DFT-PBEsol predicts that Cd2Si2As3N [C2, No. 5] has a volume of 20.0 Å³ per atom.
HLE16 predicts that Rb2NbSeCl5 [I4mm] has a mean electronic relative permittivity of 2.920 and a long-wavelength refractive index (mean over directions) of 1.709.
DFT-r2SCAN predicts that MoSi [Cmcm, No. 63] has a density of states within about 0.2 eV of the Fermi level of 0.468 states/eV per atom, a mean Fermi velocity of 3.519 10⁵ m/s, a Drude plasma energy (mean over directions) of 3.544 eV and a resistivity times mean free path, ρλ (mean over directions) of 16.97 10⁻¹⁶ Ω m².
EAM (force field) predicts that Mo2Ag2Cu [I4mm] (at 8 GPa) (remark: doubtful: it relaxed to a cell whose proportions differ from the given one's by over 8%) has a lowest optical phonon at the zone centre (negative if imaginary) of 84.01 cm⁻¹.
DFT-HSE06 gives Ag5W [R32, No. 155] (remark: doubtful: the cells may be in different spin or electronic states, so their differences needn't come from the stated change) a density of states within about 0.2 eV of the Fermi level of 0.701 states/eV per atom.
r²SCAN0 predicts that AuRb3C4N4 [R3c, No. 161] (in the K3AuC4N4 lattice) has a calculated band gap of 6.58 eV.
SG4 gives InAlPBi [P-4m2, No. 115] a lowest optical phonon at the zone centre (negative if imaginary) of 25.82 cm⁻¹.
PBEsol+DMFT predicts that ordered Hf0.5Ti1.5N [Amm2, No. 38] has a calculated band gap of 0.00 eV.
DFT-PBEsol gives YRuGa [P-62m] a lowest optical phonon at the zone centre (negative if imaginary) of 64.06 cm⁻¹.
PET-MAD-S 1.6 (machine-learned potential) predicts that ordered Mg0.5Cd0.5Te [Pm, No. 6] has an energy of formation of -0.76 eV per atom.
rVV10 gives PdMnO4 [P-1, No. 2] a volume of 11.2 Å³ per atom.
PBEsol+SOC predicts that Pb2VCl6 [C2/m, No. 12] has a largest spin moment on one atom of 2.570 μB and a largest orbital moment on one atom, in size of 0.066 μB.